Relaxed structures from a DFT study of SiHCl2 adsorbed on Ni/Si-terminated NiSi(111) precovered with 1.9 dmap per nm²

They can include metastable forms and reference structures, such as a clean host or a free molecule. Learned potentials proposed many of the starting structures, and made any amorphous part.

A slab (C15Cl2H37N3Ni56O3Si65), relaxed in rev-vdW-DF2 with the first 68 atoms held:
181
Lattice="12.7812 0 0 -2.3901 12.0786 0 0 0 27.5" pbc="T T F"
Si 12.391 1.375 6
Si 5.402 4.395 6
Si 11.195 7.415 6
Si 4.207 10.434 6
Ni 7.761 0.351 6.214
Ni 0.773 3.371 6.214
Ni 6.566 6.391 6.214
Ni -0.422 9.41 6.214
Si 2.795 2.331 6.349
Si 8.588 5.351 6.349
Si 1.6 8.37 6.349
Si 7.393 11.39 6.349
Si 8.068 2.721 6.425
Si 1.08 5.741 6.425
Si 6.873 8.76 6.425
Si -0.115 11.78 6.425
Ni 10.09 1.681 6.56
Ni 3.102 4.701 6.56
Ni 8.895 7.721 6.56
Ni 1.907 10.74 6.56
Si 5.46 0.657 6.774
Si 11.253 3.677 6.774
Si 4.265 6.697 6.774
Si 10.058 9.716 6.774
Ni 4.741 2.824 7.511
Ni 10.534 5.844 7.511
Ni 3.546 8.863 7.511
Ni 9.339 11.883 7.511
Ni 1.213 1.257 7.78
Ni 7.007 4.277 7.78
Ni 0.018 7.296 7.78
Ni 5.811 10.316 7.78
Si 7.483 0.404 8.517
Si 0.494 3.424 8.517
Si 6.288 6.443 8.517
Si -0.701 9.463 8.517
Ni 8.646 2.4 8.731
Ni 1.658 5.42 8.731
Ni 7.451 8.439 8.731
Ni 0.463 11.459 8.731
Si 10.668 1.36 8.866
Si 3.16 1.75 8.942
Si 3.68 4.379 8.866
Si 8.953 4.77 8.942
Si 9.473 7.399 8.866
Si 1.965 7.789 8.942
Si 2.485 10.419 8.866
Si 7.758 10.809 8.942
Ni 5.182 0.71 9.077
Ni 10.975 3.73 9.077
Ni 3.987 6.749 9.077
Ni 9.78 9.769 9.077
Si 6.345 2.706 9.291
Si -0.643 5.725 9.291
Si 5.15 8.745 9.291
Si -1.838 11.765 9.291
Ni -0.167 1.853 10.028
Ni 5.627 4.873 10.028
Ni -1.362 7.892 10.028
Ni 4.432 10.912 10.028
Ni 9.087 0.286 10.296
Ni 2.099 3.305 10.296
Ni 7.892 6.325 10.296
Ni 0.903 9.345 10.296
Si 8.368 2.453 11.033
Si 1.38 5.472 11.033
Si 7.173 8.492 11.033
Si 0.185 11.512 11.033
Ni 9.526 4.464 11.238
Ni 3.738 1.459 11.264
Ni 2.524 7.479 11.263
Ni 8.325 10.505 11.275
Si 5.776 0.379 11.411
Si 11.023 0.799 11.444
Si 11.548 3.395 11.437
Si 4.03 3.84 11.418
Si 4.545 6.416 11.436
Si 10.349 9.423 11.434
Ni -0.942 5.739 11.538
Si 9.831 6.826 11.477
Si 2.848 9.837 11.46
Ni 6.057 2.747 11.556
Ni 4.855 8.761 11.558
Ni -2.124 11.801 11.587
Si 1.444 1.719 11.748
Si 7.248 4.737 11.744
Si 0.229 7.755 11.785
Si 6.026 10.772 11.766
Ni 7.715 0.906 12.585
Ni -0.488 9.965 12.58
Ni 6.419 6.911 12.743
Ni 0.634 3.916 12.77
Ni 1.773 11.405 12.805
Ni 9.951 2.339 12.864
Ni 2.956 5.359 12.878
Ni 8.733 8.365 12.861
Si 3.354 1.313 13.636
Ni 4.502 3.383 13.581
Si 9.192 4.412 13.612
Si 7.947 10.403 13.645
Ni 11.504 0.396 13.654
Ni 10.35 6.503 13.698
Si 2.21 7.445 13.657
Ni 3.37 9.529 13.685
Si -0.353 5.637 13.82
Ni 1.049 1.564 13.914
Si 6.445 2.34 13.886
Ni 6.853 4.58 13.896
Si 5.393 8.573 13.865
Ni -0.124 7.814 13.991
Si 10.675 8.893 14.023
Ni 5.645 10.79 13.961
Si -1.732 11.395 13.966
Si 3.683 11.911 13.986
Si 11.847 2.687 14.063
Si 2.362 3.537 14.247
Si 4.841 5.642 14.156
Si 9.346 0.589 14.263
Si 8.115 6.602 14.298
Si 1.162 9.712 14.254
O 11.667 3.298 15.645
H 9.62 3.347 15.846
O 4.54 5.962 15.788
O 7.894 6.809 15.935
H 8.353 8.82 16.148
H 4.364 3.071 16.155
H 2.114 5.897 16.242
N 9.264 0.852 16.345
N 2.392 3.788 16.294
H 7.891 2.479 16.381
H 0.613 4.924 16.408
H 7.151 0.854 16.452
H 0.71 2.507 16.518
C 10.517 3.092 16.453
H 6.471 4.141 16.489
Si 0.932 10.328 16.499
H 11.338 1.087 16.567
H 5.901 8.5 16.631
H 6.084 10.977 16.56
H 7.871 11.078 16.614
H 2.309 1.695 16.67
C 1.662 5.018 16.715
C 7.991 1.471 16.798
C 3.811 3.777 16.797
C 8.009 7.968 16.771
C 10.428 1.618 16.892
C 1.729 2.595 16.909
C 4.581 5.098 16.92
C 6.937 11.563 16.927
H -0.402 10.807 16.96
Cl 2.191 11.908 17.139
H 9.877 10.05 17.236
C 6.004 4.699 17.319
H 10.687 5.081 17.258
H 10.004 7.333 17.331
C 6.663 8.3 17.398
H 6.625 5.576 17.507
C 10.59 4.052 17.63
H 4.133 5.695 17.736
H 3.783 3.352 17.815
H 1.713 5.115 17.813
C 9.059 7.638 17.838
Cl 1.413 8.715 17.753
H 7.981 1.516 17.902
H 10.358 1.549 17.993
H 1.704 2.736 18.003
H 6.308 7.466 18.021
H 6.904 11.635 18.027
H 6.77 9.172 18.056
H -1.555 9.297 18.126
H 9.675 3.986 18.24
H 5.988 4.059 18.217
C 10.202 9.716 18.233
H 11.456 3.821 18.272
H 8.689 6.761 18.395
N 9.275 8.733 18.779
H 10.257 10.595 18.893
H 10.741 7.734 19.989
C 9.756 8.252 20.066
H 9.028 7.552 20.5
H 9.876 9.099 20.756

A slab (C15Cl2H37N3Ni56O3Si65), relaxed in rev-vdW-DF2 with the first 68 atoms held:
181
Lattice="12.7812 0 0 -2.3901 12.0786 0 0 0 27.5" pbc="T T F"
Si 12.391 1.375 6
Si 5.402 4.395 6
Si 11.195 7.415 6
Si 4.207 10.434 6
Ni 7.761 0.351 6.214
Ni 0.773 3.371 6.214
Ni 6.566 6.391 6.214
Ni -0.422 9.41 6.214
Si 2.795 2.331 6.349
Si 8.588 5.351 6.349
Si 1.6 8.37 6.349
Si 7.393 11.39 6.349
Si 8.068 2.721 6.425
Si 1.08 5.741 6.425
Si 6.873 8.76 6.425
Si -0.115 11.78 6.425
Ni 10.09 1.681 6.56
Ni 3.102 4.701 6.56
Ni 8.895 7.721 6.56
Ni 1.907 10.74 6.56
Si 5.46 0.657 6.774
Si 11.253 3.677 6.774
Si 4.265 6.697 6.774
Si 10.058 9.716 6.774
Ni 4.741 2.824 7.511
Ni 10.534 5.844 7.511
Ni 3.546 8.863 7.511
Ni 9.339 11.883 7.511
Ni 1.213 1.257 7.78
Ni 7.007 4.277 7.78
Ni 0.018 7.296 7.78
Ni 5.811 10.316 7.78
Si 7.483 0.404 8.517
Si 0.494 3.424 8.517
Si 6.288 6.443 8.517
Si -0.701 9.463 8.517
Ni 8.646 2.4 8.731
Ni 1.658 5.42 8.731
Ni 7.451 8.439 8.731
Ni 0.463 11.459 8.731
Si 10.668 1.36 8.866
Si 3.16 1.75 8.942
Si 3.68 4.379 8.866
Si 8.953 4.77 8.942
Si 9.473 7.399 8.866
Si 1.965 7.789 8.942
Si 2.485 10.419 8.866
Si 7.758 10.809 8.942
Ni 5.182 0.71 9.077
Ni 10.975 3.73 9.077
Ni 3.987 6.749 9.077
Ni 9.78 9.769 9.077
Si 6.345 2.706 9.291
Si -0.643 5.725 9.291
Si 5.15 8.745 9.291
Si -1.838 11.765 9.291
Ni -0.167 1.853 10.028
Ni 5.627 4.873 10.028
Ni -1.362 7.892 10.028
Ni 4.432 10.912 10.028
Ni 9.087 0.286 10.296
Ni 2.099 3.305 10.296
Ni 7.892 6.325 10.296
Ni 0.903 9.345 10.296
Si 8.368 2.453 11.033
Si 1.38 5.472 11.033
Si 7.173 8.492 11.033
Si 0.185 11.512 11.033
Ni 9.526 4.464 11.242
Ni 3.737 1.459 11.262
Ni 2.524 7.477 11.257
Ni 8.328 10.506 11.277
Si 5.771 0.377 11.411
Si 11.025 0.798 11.445
Si 11.548 3.395 11.437
Si 4.029 3.839 11.418
Si 4.542 6.415 11.434
Si 10.355 9.426 11.432
Ni -0.941 5.739 11.54
Si 9.833 6.825 11.477
Si 2.849 9.835 11.46
Ni 6.055 2.747 11.554
Ni 4.858 8.761 11.558
Ni -2.12 11.801 11.595
Si 1.444 1.72 11.747
Si 7.248 4.736 11.744
Si 0.23 7.756 11.784
Si 6.027 10.771 11.764
Ni 7.711 0.905 12.581
Ni -0.486 9.967 12.59
Ni 6.418 6.91 12.73
Ni 0.632 3.914 12.774
Ni 1.771 11.402 12.809
Ni 9.95 2.34 12.866
Ni 2.954 5.358 12.874
Ni 8.733 8.363 12.856
Si 3.358 1.313 13.635
Ni 4.503 3.386 13.582
Si 9.19 4.409 13.622
Si 2.213 7.445 13.649
Si 7.946 10.399 13.646
Ni 11.498 0.389 13.657
Ni 10.342 6.5 13.703
Ni 3.379 9.528 13.675
Si -0.361 5.632 13.825
Ni 1.049 1.557 13.911
Si 6.445 2.344 13.88
Ni 6.849 4.586 13.897
Si 5.395 8.565 13.875
Ni -0.12 7.809 13.991
Si 10.677 8.889 14.011
Ni 5.642 10.785 13.956
Si -1.734 11.39 13.992
Si 3.682 11.911 13.983
Si 11.846 2.678 14.065
Si 2.363 3.533 14.245
Si 4.836 5.648 14.157
Si 9.332 0.592 14.252
Si 8.104 6.607 14.291
Si 1.171 9.703 14.263
O 11.685 3.255 15.661
O 4.516 5.979 15.781
H 9.649 3.377 15.906
O 7.812 6.863 15.91
H 8.421 8.829 16.126
H 4.38 3.097 16.155
H 2.079 5.88 16.237
N 9.207 0.867 16.329
N 2.393 3.777 16.291
H 7.097 0.959 16.442
H 7.902 2.552 16.353
H 0.595 4.879 16.402
H 11.293 1.023 16.543
H 0.732 2.468 16.51
C 10.545 3.061 16.483
H 6.467 4.203 16.532
Si 1.256 10.12 16.57
H 5.917 11.037 16.551
H 7.704 11.04 16.574
H 2.344 1.682 16.666
C 1.642 4.994 16.71
C 7.962 1.544 16.779
C 3.811 3.792 16.796
C 8.149 7.964 16.765
C 10.404 1.578 16.884
C 1.749 2.572 16.903
C 4.553 5.128 16.922
H 10.197 7.318 16.875
C 6.807 11.575 16.908
H 6.062 8.513 16.99
Cl 2.166 11.959 17.117
H 10.788 9.71 17.248
C 5.978 4.766 17.345
H 10.85 5.003 17.363
H 0.009 10.154 17.379
H 6.572 5.665 17.518
Cl 2.418 8.636 17.492
C 9.358 7.516 17.587
C 6.941 8.318 17.623
C 10.69 3.968 17.696
H 4.081 5.724 17.725
H 3.788 3.367 17.815
H 1.691 5.093 17.808
H 9.178 10.271 17.77
H 7.959 1.599 17.882
H 10.336 1.487 17.984
H 1.719 2.713 17.997
H 6.792 11.648 18.009
H 9.092 6.553 18.058
C 10.087 9.757 18.109
H 7.156 9.2 18.241
H 11.548 3.659 18.316
H 9.781 3.934 18.318
H 5.968 4.147 18.257
H 6.7 7.498 18.315
N 9.762 8.44 18.641
H -0.997 7.719 18.738
H 10.547 10.368 18.899
C 10.886 7.879 19.379
H 10.596 6.909 19.809
H -1.614 8.553 20.201

A slab (C15Cl2H37N3Ni56O3Si65), relaxed in rev-vdW-DF2 with the first 68 atoms held:
181
Lattice="12.7812 0 0 -2.3901 12.0786 0 0 0 27.5" pbc="T T F"
Si 12.391 1.375 6
Si 5.402 4.395 6
Si 11.195 7.415 6
Si 4.207 10.434 6
Ni 7.761 0.351 6.214
Ni 0.773 3.371 6.214
Ni 6.566 6.391 6.214
Ni -0.422 9.41 6.214
Si 2.795 2.331 6.349
Si 8.588 5.351 6.349
Si 1.6 8.37 6.349
Si 7.393 11.39 6.349
Si 8.068 2.721 6.425
Si 1.08 5.741 6.425
Si 6.873 8.76 6.425
Si -0.115 11.78 6.425
Ni 10.09 1.681 6.56
Ni 3.102 4.701 6.56
Ni 8.895 7.721 6.56
Ni 1.907 10.74 6.56
Si 5.46 0.657 6.774
Si 11.253 3.677 6.774
Si 4.265 6.697 6.774
Si 10.058 9.716 6.774
Ni 4.741 2.824 7.511
Ni 10.534 5.844 7.511
Ni 3.546 8.863 7.511
Ni 9.339 11.883 7.511
Ni 1.213 1.257 7.78
Ni 7.007 4.277 7.78
Ni 0.018 7.296 7.78
Ni 5.811 10.316 7.78
Si 7.483 0.404 8.517
Si 0.494 3.424 8.517
Si 6.288 6.443 8.517
Si -0.701 9.463 8.517
Ni 8.646 2.4 8.731
Ni 1.658 5.42 8.731
Ni 7.451 8.439 8.731
Ni 0.463 11.459 8.731
Si 10.668 1.36 8.866
Si 3.16 1.75 8.942
Si 3.68 4.379 8.866
Si 8.953 4.77 8.942
Si 9.473 7.399 8.866
Si 1.965 7.789 8.942
Si 2.485 10.419 8.866
Si 7.758 10.809 8.942
Ni 5.182 0.71 9.077
Ni 10.975 3.73 9.077
Ni 3.987 6.749 9.077
Ni 9.78 9.769 9.077
Si 6.345 2.706 9.291
Si -0.643 5.725 9.291
Si 5.15 8.745 9.291
Si -1.838 11.765 9.291
Ni -0.167 1.853 10.028
Ni 5.627 4.873 10.028
Ni -1.362 7.892 10.028
Ni 4.432 10.912 10.028
Ni 9.087 0.286 10.296
Ni 2.099 3.305 10.296
Ni 7.892 6.325 10.296
Ni 0.903 9.345 10.296
Si 8.368 2.453 11.033
Si 1.38 5.472 11.033
Si 7.173 8.492 11.033
Si 0.185 11.512 11.033
Ni 9.525 4.465 11.242
Ni 3.737 1.459 11.262
Ni 2.524 7.477 11.256
Ni 8.328 10.506 11.277
Si 5.77 0.377 11.41
Si 11.024 0.798 11.445
Si 11.549 3.396 11.437
Si 4.029 3.839 11.419
Si 4.544 6.416 11.435
Si 10.356 9.428 11.431
Ni -0.941 5.739 11.54
Si 9.833 6.826 11.476
Si 2.848 9.836 11.459
Ni 6.055 2.748 11.554
Ni 4.859 8.761 11.558
Ni -2.12 11.802 11.596
Si 1.444 1.721 11.747
Si 7.248 4.737 11.746
Si 0.23 7.756 11.784
Si 6.027 10.771 11.764
Ni 7.709 0.907 12.581
Ni -0.484 9.968 12.592
Ni 6.419 6.912 12.735
Ni 0.631 3.915 12.774
Ni 1.77 11.403 12.811
Ni 9.949 2.341 12.866
Ni 2.955 5.359 12.873
Ni 8.733 8.364 12.855
Si 3.36 1.315 13.636
Ni 4.503 3.39 13.584
Si 9.19 4.411 13.622
Si 2.214 7.446 13.647
Si 7.946 10.401 13.646
Ni 11.497 0.39 13.658
Ni 10.344 6.502 13.7
Ni 3.381 9.53 13.673
Si -0.361 5.632 13.826
Ni 1.05 1.559 13.912
Si 6.446 2.349 13.879
Ni 6.851 4.591 13.9
Si 5.397 8.568 13.876
Ni -0.118 7.81 13.991
Si 10.679 8.889 14.004
Ni 5.641 10.787 13.956
Si -1.734 11.392 13.991
Si 3.681 11.913 13.983
Si 11.846 2.679 14.066
Si 2.363 3.536 14.246
Si 4.836 5.652 14.157
Si 9.329 0.595 14.252
Si 8.108 6.61 14.296
Si 1.174 9.701 14.267
O 11.683 3.251 15.663
O 4.509 5.99 15.777
H 9.647 3.378 15.9
O 7.838 6.875 15.919
H 8.421 8.854 16.096
H 4.382 3.112 16.157
H 2.071 5.886 16.234
N 9.193 0.875 16.326
H 7.897 2.568 16.343
N 2.392 3.784 16.292
H 7.083 0.979 16.436
H 0.591 4.88 16.401
H 11.28 1.02 16.542
H 0.735 2.471 16.516
C 10.54 3.062 16.481
H 6.466 4.226 16.545
Si 1.31 10.093 16.579
H 7.672 11.041 16.574
H 5.886 11.053 16.554
H 2.349 1.689 16.668
C 1.637 4.999 16.709
C 7.951 1.561 16.772
C 3.81 3.805 16.798
H 10.241 7.366 16.807
C 8.184 7.991 16.752
C 10.393 1.579 16.883
C 1.752 2.578 16.906
C 4.546 5.144 16.922
C 6.781 11.584 16.908
H 6.098 8.517 17.034
H 10.803 9.795 17.092
Cl 2.144 11.97 17.117
C 5.971 4.794 17.351
H 10.838 5.006 17.357
Cl 2.575 8.661 17.446
H 0.095 10.05 17.434
H 6.558 5.699 17.517
C 9.425 7.577 17.543
C 6.998 8.334 17.642
C 10.679 3.972 17.693
H 4.067 5.741 17.721
H 9.208 10.336 17.674
H 3.789 3.38 17.817
H 1.685 5.101 17.807
H 7.946 1.619 17.875
H 10.324 1.489 17.983
H 1.724 2.719 18.001
C 10.14 9.844 17.982
H 6.767 11.659 18.009
H 9.187 6.626 18.051
H 11.534 3.665 18.316
H 9.768 3.938 18.31
H 5.963 4.185 18.27
H 6.787 7.514 18.344
H 7.221 9.221 18.251
H -0.895 7.819 18.587
N 9.858 8.534 18.556
H 10.623 10.48 18.739
C 11.018 8.004 19.262
H 10.751 7.05 19.742
H -1.445 8.709 20.042

A slab (C15Cl2H37N3Ni56O3Si65), relaxed in rev-vdW-DF2 with the first 68 atoms held:
181
Lattice="12.7812 0 0 -2.3901 12.0786 0 0 0 27.5" pbc="T T F"
Si 12.391 1.375 6
Si 5.402 4.395 6
Si 11.195 7.415 6
Si 4.207 10.434 6
Ni 7.761 0.351 6.214
Ni 0.773 3.371 6.214
Ni 6.566 6.391 6.214
Ni -0.422 9.41 6.214
Si 2.795 2.331 6.349
Si 8.588 5.351 6.349
Si 1.6 8.37 6.349
Si 7.393 11.39 6.349
Si 8.068 2.721 6.425
Si 1.08 5.741 6.425
Si 6.873 8.76 6.425
Si -0.115 11.78 6.425
Ni 10.09 1.681 6.56
Ni 3.102 4.701 6.56
Ni 8.895 7.721 6.56
Ni 1.907 10.74 6.56
Si 5.46 0.657 6.774
Si 11.253 3.677 6.774
Si 4.265 6.697 6.774
Si 10.058 9.716 6.774
Ni 4.741 2.824 7.511
Ni 10.534 5.844 7.511
Ni 3.546 8.863 7.511
Ni 9.339 11.883 7.511
Ni 1.213 1.257 7.78
Ni 7.007 4.277 7.78
Ni 0.018 7.296 7.78
Ni 5.811 10.316 7.78
Si 7.483 0.404 8.517
Si 0.494 3.424 8.517
Si 6.288 6.443 8.517
Si -0.701 9.463 8.517
Ni 8.646 2.4 8.731
Ni 1.658 5.42 8.731
Ni 7.451 8.439 8.731
Ni 0.463 11.459 8.731
Si 10.668 1.36 8.866
Si 3.16 1.75 8.942
Si 3.68 4.379 8.866
Si 8.953 4.77 8.942
Si 9.473 7.399 8.866
Si 1.965 7.789 8.942
Si 2.485 10.419 8.866
Si 7.758 10.809 8.942
Ni 5.182 0.71 9.077
Ni 10.975 3.73 9.077
Ni 3.987 6.749 9.077
Ni 9.78 9.769 9.077
Si 6.345 2.706 9.291
Si -0.643 5.725 9.291
Si 5.15 8.745 9.291
Si -1.838 11.765 9.291
Ni -0.167 1.853 10.028
Ni 5.627 4.873 10.028
Ni -1.362 7.892 10.028
Ni 4.432 10.912 10.028
Ni 9.087 0.286 10.296
Ni 2.099 3.305 10.296
Ni 7.892 6.325 10.296
Ni 0.903 9.345 10.296
Si 8.368 2.453 11.033
Si 1.38 5.472 11.033
Si 7.173 8.492 11.033
Si 0.185 11.512 11.033
Ni 2.559 7.471 11.24
Ni 3.734 1.447 11.293
Ni 9.56 4.473 11.295
Ni 8.322 10.499 11.263
Si 5.766 0.374 11.439
Si 11.039 0.773 11.436
Si 11.577 3.387 11.444
Si 4.046 3.803 11.43
Si 4.566 6.403 11.429
Si 9.844 6.823 11.392
Si 10.321 9.421 11.426
Si 2.85 9.842 11.446
Ni -2.126 11.771 11.543
Ni 6.081 2.736 11.59
Ni -0.896 5.75 11.57
Ni 4.864 8.782 11.577
Si 7.251 4.727 11.717
Si 0.282 7.735 11.7
Si 1.415 1.732 11.77
Si 6.027 10.788 11.764
Ni 6.496 6.929 12.59
Ni 7.659 0.91 12.701
Ni 0.677 3.97 12.721
Ni -0.561 9.898 12.662
Ni 1.712 11.337 12.828
Ni 9.903 2.23 12.857
Ni 2.952 5.326 12.873
Ni 8.759 8.296 12.87
Ni 11.55 0.335 13.64
Ni 4.52 3.399 13.624
Si 9.152 4.268 13.637
Ni 10.291 6.335 13.566
Si 7.963 10.317 13.639
Si 3.382 1.323 13.651
Si 2.243 7.372 13.652
Ni 3.297 9.474 13.672
Ni -0.124 7.434 13.819
Si -1.518 11.575 13.825
Si 11.836 2.747 13.921
Ni 6.807 4.583 13.855
Si 5.228 8.375 13.918
Ni 5.613 10.629 13.934
Ni 1.059 1.697 13.968
Si 4.908 5.802 13.964
Si 10.715 8.598 14.002
Si 3.645 11.819 13.966
Si 9.353 0.415 14.243
Si 6.339 2.247 14.219
Si 8.14 6.463 14.195
Si 1.081 9.487 14.215
Si 2.386 3.558 14.289
Si -0.753 5.188 14.303
O 10.651 9.094 15.63
O 6.616 2.459 15.893
O -0.554 5.298 15.99
H 8.64 9.193 15.985
H 11.523 0.169 16.29
H -0.005 3.343 16.34
N 8.162 6.657 16.285
H 6.842 8.332 16.347
N 9.444 0.582 16.406
H 11.104 1.889 16.439
H 4.65 3.636 16.379
N 2.526 3.758 16.438
H 10.269 6.781 16.379
H 6.845 0.495 16.473
H 8.915 2.603 16.479
H 7.322 4.705 16.468
H 9.109 4.785 16.509
H 3.981 5.293 16.455
H 6.064 6.742 16.487
C 9.558 8.83 16.496
Si 0.74 9.914 16.51
H 3.2 1.763 16.643
H 1.711 5.692 16.584
H 1.434 1.939 16.697
H 7.409 10.607 16.674
H 5.687 11.039 16.662
C 10.847 0.88 16.785
C 7.092 1.512 16.834
C 0.058 4.337 16.831
C 3.867 4.264 16.822
C 8.183 5.277 16.84
C 6.939 7.333 16.79
C 9.408 7.327 16.797
H -0.352 10.839 16.934
C 8.611 1.674 16.983
C 2.381 2.396 17.015
C 1.534 4.705 17.034
C 6.681 11.355 17.004
Cl 2.443 10.829 17.367
H 9.97 10.667 17.571
Cl 0.502 8.178 17.675
C 9.781 9.609 17.788
H 10.949 0.821 17.884
H 3.949 4.254 17.924
H 8.167 5.335 17.944
H 9.406 7.169 17.892
H 6.982 7.404 17.891
H 5.299 1.656 18.036
H 11.018 4.043 17.964
H 8.886 1.751 18.053
H 2.432 2.459 18.117
C -0.708 4.294 18.148
H 1.772 4.777 18.112
H 6.704 11.437 18.106
C 6.384 1.754 18.163
H 10.654 9.208 18.324
H 8.9 9.528 18.445
H 6.61 2.766 18.537
H -0.667 5.277 18.643
H -0.281 3.539 18.827
H 6.708 1.02 18.917
